DFT results

| crystal | space group | method | remark | bulk/shear modulus ratio | compressional wave velocity [km/s] | transverse sound velocity [km/s] | average speed of sound [km/s] | Debye temperature TD [K] | minimum lattice contribution to the thermal conductivity [W m-1 K-1] |
|---|---|---|---|---|---|---|---|---|---|
| 2H-BaNiO3 | - | r²SCAN+U | - | 3.36 | 4.75 | 2.19 | 2.47 | 311 | 0.91 |
| LaBS3 | C2/m | r2SCAN | - | 3.31 | 4.67 | 2.16 | 2.44 | 269 | 0.69 |
| SrZnMn(PO4)2 | P-1 | r²SCAN+U | - | 2.14 | 5.73 | 3.07 | 3.43 | 443 | 1.2 |
| La4SnSbSe2 | P2/m | r²SCAN+rVV10 | metallic, and in good metals electrons carry most of the heat | 1.77 | 4.14 | 2.35 | 2.61 | 246 | 0.49 |
| Y3Rh4Ga2 | C2/m | r2SCAN | metallic, and in good metals electrons carry most of the heat | 3.35 | 4.54 | 2.10 | 2.36 | 262 | 0.67 |
| RuSiP3O11 | R-3c | r2SCAN | - | 1.56 | 5.68 | 3.34 | 3.71 | 480 | 1.3 |
| Cs3RbAu2P2 | Pm | r²SCAN+rVV10 | - | 2.75 | 2.37 | 1.17 | 1.32 | 122 | 0.26 |
| MgSb2S4 | C2/m | r²SCAN+rVV10 | - | 1.81 | 3.56 | 2.01 | 2.23 | 225 | 0.48 |
| V4GaAsN2 | P-6m2 | r2SCAN | metallic, and in good metals electrons carry most of the heat | 1.58 | 6.53 | 3.83 | 4.24 | 554 | 1.5 |
| FeCrTe4 | P2/m | r²SCAN+rVV10 | metallic, and in good metals electrons carry most of the heat | 2.87 | 2.86 | 1.39 | 1.57 | 158 | 0.36 |
| Er4Ir7Ge6 | Im-3m | r2SCAN | metallic, and in good metals electrons carry most of the heat | 1.64 | 4.78 | 2.77 | 3.07 | 357 | 0.87 |
| AgAlSbS4 | Imma | r2SCAN | metallic, and in good metals electrons carry most of the heat | 3.50 | 4.83 | 2.20 | 2.48 | 267 | 0.67 |
| Hg2AsF6 | C2/m | r²SCAN+rVV10 | metallic, and in good metals electrons carry most of the heat | 3.42 | 2.30 | 1.06 | 1.19 | 141 | 0.39 |
| MoSi2-type OsAl2 | - | r2SCAN | - | 1.31 | 6.51 | 4.01 | 4.42 | 549 | 1.4 |
| Y4GaCSb | Cmcm | r2SCAN | metallic, and in good metals electrons carry most of the heat | 1.56 | 5.07 | 2.98 | 3.30 | 336 | 0.72 |
| Mn2Hf3S8 | C2/m | r2SCAN | - | 2.09 | 4.31 | 2.33 | 2.60 | 279 | 0.65 |